| crystal | symmetry | case | functional | remark | result |
|---|---|---|---|---|---|
| NbSi2 | P6222 | Ag on Si's site, rich limits set by the pure elements or spontaneous vacancies, ignoring other compounds | optB86b-vdW on r2SCAN geometries | not checked against measurements | solution energy of Ag under Nb-rich conditions, relative to bulk Ag 1.25 eV; solution energy of Ag under Si-rich conditions, relative to bulk Ag 2.05 eV |
| α-Al2O3 | R-3c | Si on Al's site next to Zn on Al's site, charge -1, spin 1/2, about C1 symmetry, nucleus: Zn with 6 O at 1.92 to 2.20 Å, part of the defect, 3.48 Å from the atom with the most spin | PBEsol on HSE06 geometries | this charge is never the stable one | ⁶⁷Zn quadrupolar coupling constant C_Q 17.0 MHz; Voronoi spin population of the atom 0.005 electrons |
| insertion SiCl4(g) + GeH2(g) → GeH2ClSiCl3(g) | - | - | transition-state theory with Eckart tunneling on PW6B95-D3(BJ)//ωB97X-D3(BJ) | the same calculation in ωB97M-V missed its lab check on rates; may be far slower at low pressure | log₁₀ of the rate coefficient in cm³ molecule⁻¹ s⁻¹ at 100 °C in the high-pressure limit -14.2; log₁₀ of the rate coefficient in cm³ molecule⁻¹ s⁻¹ at 200 °C in the high-pressure limit -14.0; log₁₀ of the rate coefficient in cm³ molecule⁻¹ s⁻¹ at 300 °C in the high-pressure limit -13.9; log₁₀ of the rate coefficient in cm³ molecule⁻¹ s⁻¹ at 400 °C in the high-pressure limit -13.8 |
| the reaction Rh(EtCp)(chd)* + O* → Rh(cyclo[C(CHCH3)CHCHCHCH])(chd)* + OH* on Rh(111) | - | chd: 1,3-cyclohexadiene | harmonic transition-state theory on r2SCAN+rVV10//rev-vdW-DF2 | the same calculation in rev-vdW-DF2 missed its lab check on barriers; an adsorbate's ring lies on the surface, and has nearly left its metal; the slab's lower magnetic state isn't used | log10 of the backward rate constant in site⁻¹ s⁻¹ at 300 °C and unit coverages -13.5 |
| zinc-blende GaAs | F-43m | As on Ga's site next to C on As's site, charge +1, atom: As with 1 C at 2.01 Å and 3 As at 2.53 Å, part of the defect | r²SCAN | - | ground-state q_Bader(As) 0.35 e; Δq_Bader(As) relative to the pristine bulk 1.02 e |
| OH-terminated α-cristobalite SiO2(101) with 4.9 single Si-OH groups per nm² | - | band of the bend of CH bonded to two C and Ru (the 3rd highest in wavenumber of 3 such; 5 modes per cell) at the reacting site before the step O-Ru(EtCp)* + N2H4 → O-Ru(NHNH2)* + EtCpH (earlier: Ru(EtCp)(dmpd) binds at O-H and loses dmpd as Hdmpd; dmpd = 2,4-dimethylpentadienyl), in-plane cell area of 1.6 nm² | r2SCAN+rVV10 | such values missed their lab check in r2SCAN+rVV10 | ω_harm (intensity-weighted mean) 855 1/cm; harmonic frequency with H replaced by D 666 1/cm |
| HfSiO4 in the amorphous state | - | reaction Si-O + HBr → Si-Br + H-O of one molecule with one Si-O bond, for one representative 1.62 Å Si–O bond, attacked Si coordinated by 4 O, leaving O by 2 Si, Si–O–Si angle 138° | r2SCAN on r2SCAN+rVV10 geometries | the same calculation in r2SCAN+rVV10 missed its lab check on reaction energies; a learned potential made the glass; other bonds change too; the search is unsure in glasses with a metal | E(product) − E(empty glass) − E(free molecule) 1.15 eV |
| Mo3Si | Pm-3n | Sn on Mo's site, rich limits set by the pure elements or spontaneous vacancies, ignoring other compounds | PBEsol on r2SCAN geometries | not checked against measurements | solution energy of Sn under Mo-rich conditions, relative to bulk Sn 3.23 eV; solution energy of Sn under Si-rich conditions, relative to bulk Sn 2.74 eV |
| near-interface Si dangling bond (3 × O back bonds) with CH3 added, SiO2 on polar 4H-SiC faces | - | 4.6 Å into a-SiO2 from interface 1, SiO2/4H-SiC(0001) (Si face) | HSE06 | one site in one model; the site was built around H, so may be tight; a lower structure may be missing; not checked against measurements | energy released on binding a free CH3 radical (positive if bound), charge 0 throughout 3.91 eV; binding energy (positive if bound) relative to a free CH3 radical (Fermi level at the VBM of 4H-SiC) 1.85 eV; binding energy (positive if bound) relative to a free CH3 radical (Fermi level at mid-gap of 4H-SiC) 3.41 eV; binding energy (positive if bound) relative to a free CH3 radical (Fermi level at the CBM of 4H-SiC) 3.88 eV |
| hydroxylated wurtzite-structure ZnO(10-10) slab with 3.0 on-top OH, 3.0 bridging OH and 3.0 H2O per nm² | - | reaction O-H* + BCl3 → O-BCl2* + HCl (first ligand exchange), A = 1.34 nm² per surface cell | rev-vdW-DF2//r2SCAN+rVV10 | not checked against measurements | energy of the separated products relative to the separated reactants, at the best site found -1.07 eV |
| pristine (100) face of MgO | - | ordered monolayer of the sulfonic acid C18H38O3S (R-SO3H → RSO3* + H*, R = octadecyl, H* on a surface anion), grafting density 3.79 molecules/nm², 1 per simulation cell | BEEF-vdW on rev-vdW-DF2 geometries | this kind of calculation missed its lab check; such changes were mostly too negative | surface-dipole contribution to the work function change on coating (vacuum-level step, no band bending) 0.96 eV |
| gaseous InEt(hmds) | - | name: (bis(trimethylsilyl)amido)(ethyl)indium | binary-encounter-Bethe (BEB) theory on G0W0 levels//ωB97X-D3(BJ) | not checked against measurements | electron energy E_max at peak ionization cross section 69 eV |
| cyclo[CH(O)CH2CH2CHCHCH2CH2CH]* + * → cyclo[CCH(O)CH2CH2CHCHCH2CH2]* + H* over Ir(100) | - | - | rev-vdW-DF2 | this method missed its lab check; no saddle was found on the path | E_max(proposed path) − E(adsorbed reactant) 0.02 eV |
| the reaction CoCp(CO)2* → Co(CO)2* + (Cp)* on Co/Si-terminated CoSi(100) precovered with 14.1 Si per nm² | - | 1.56 nm² cell | harmonic transition-state theory on rev-vdW-DF2 | this method missed its lab check on clean surfaces' barriers; the barrier may be too high, as the path starts above the reactants' lowest state; the surface itself rearranges; DFT didn't follow the whole path; may be too fast, as any rise to the separated fragments isn't counted | log10 of the fraction of gas-phase collisions with the surface that lead to reaction at 300 °C -0.1 |
| amorphous In-Ga-O with In:Ga = 1:2 | - | Ga atom (bonded to 5 O; 3.76 Å from the defect) at interstitial H (charge -1; as a hydroxyl; nearest metals Ga at 2.4 Å, Ga at 2.5 Å, Ga at 2.5 Å, In at 2.9 Å and Ga at 3.2 Å) | r²SCAN | not checked against measurements; a learned potential made the glass; metals trap two of the electrons, and in HSE06 such forms are almost never as stable as charge +1; without the cell's charged background, about 0.2 eV higher per unit of positive charge; with the core hole its sign may differ | Ga 1s XPS binding energy shift (initial-state approximation) referenced to the mean of all Ga sites in the defect-free film -0.17 eV; ΔE_B(Ga 1s, initial state) with respect to the same site in the defect-free cell -0.04 eV |
| I adatom on Pt-precovered (17.7 per nm²), Si-terminated PtSi(011) (axes b < a < c) | - | in-plane cell area 1.58 nm² | optB88-vdW//rev-vdW-DF2 | the same calculation in rev-vdW-DF2 missed its lab check on clean surfaces | binding energy to the surface (negative if bound) -2.89 eV; adsorption energy difference from the bare surface (positive if weaker) -0.17 eV |
| sphalerite (ZnS) | - | Re substitutional on Zn | DD-RSH-CAM | - | closest rhenium–sulfur distance, charge state +3 2.21 Å; off-center displacement of Re (charge state +3) 0.04 Å; closest rhenium–sulfur distance, charge state +2 2.25 Å; off-center displacement of Re (charge state +2) 0.04 Å; closest rhenium–sulfur distance, charge state +1 2.28 Å; off-center displacement of Re (charge state +1) 0.02 Å |
| the reaction AlHF2* → AlHF* + F* on Pt(111) | - | - | RPBE//rev-vdW-DF2 | no saddle was found on the path | E_max(proposed path) − E(adsorbed reactant) 1.21 eV; maximum energy along the proposed reaction path, relative to the gas-phase reactant 0.96 eV |
| the reaction Mo((CH3)3CN)2(NH3)* → Mo((CH3)3CN)2(NH2)* + H* on Mo/N-terminated β-Mo2N(001) | - | - | rev-vdW-DF2 | the program warned about an electronic state | d_TS(N-H), breaking bond 1.34 Å; magnitude of the imaginary vibrational wavenumber at the saddle point, slab kept rigid 1134 1/cm; net Bader charge of the adsorbate at the transition state -0.84 e; zero-point energy correction to the forward activation energy -0.16 eV |
| monoclinic HfO2 | No. 14 | Li interstitial defect complexed with a Ca substitutional on Hf, charge 0, spin 1/2, about C1 symmetry, nucleus: Ca with 7 O at 2.21 to 2.41 Å and 1 Li at 2.34 Å, part of the defect, 2.36 Å from the atom with the most spin | r2SCAN on HSE06 geometries | this charge is never the stable one; the isotropic part lacks core polarization | isotropic ⁴³Ca hyperfine coupling a -1.94 MHz; anisotropic ⁴³Ca hyperfine constant b (A∥ = a + 2b) -1.64 MHz |
| beta-Ga2O3 | C2/m | S on O's site next to a vacancy of Ga, on the Ga site with 4 O neighbours at a mean 1.84 Å and the O site with 3 Ga neighbours at a mean 1.87 Å, net spin 0 μB at charge +1 and 1 μB at charge 0 | DD-r2SCAN | one charge is never the lowest (negative U); the same atoms are lower as another defect; a lower electronic state was found; it has rearranged away from the named sites; such values missed their lab check | vertical absorption energy for exciting an electron from the defect at charge 0 to the conduction band 4.05 eV |
| HfO2:Sc (Pca2₁, 6.25% cation-site substitution, 1.56% of O sites vacant for charge balance) | - | biaxially strained (-2%) (001) film, single Hf30Sc2O63 SQS, coherent polarization reversal, O-crossing path through Pbcm (cation planes traversed) | r²SCAN | not checked against measurements | polarisation switching barrier 155.9 meV per formula unit; energy offset of the reversed-polarization state from the starting state, without dopant migration 1.7 meV per formula unit; half of the polarisation reversal 2P_s along the c-axis 67.4 μC/cm² |
| borosilicate glass with four B to 15 Si (modelled as Si30B8O72) | - | reaction B-O + HCl → B-Cl + H-O of one molecule with one B-O bond, at one 1.36 Å bond picked for a low transition state, with the attacked B bonded to 3 O, and the leaving O to 1 B and 1 Si at an angle of 138° to the bond | r2SCAN+rVV10 | the glass is a bond-switching model | ZPE correction to the energy of the unreacted molecule next to the bond (relative to the free gas and bare glass) 0.04 eV |
| 2H-MoTe2 (P63/mmc) with O on 1% of the Te sites (2.6×10²⁰ cm⁻³) | - | bulk layered crystal, periodic array of neutral dopants, at the undoped r2SCAN+rVV10 lattice, no spin-orbit coupling | r2SCAN on r2SCAN+rVV10 geometries | not checked against measurements | rms electron–impurity matrix element times supercell volume at momentum transfer 0.71 Å⁻¹, 0.00 eV from the band edge 38 eV Å³ |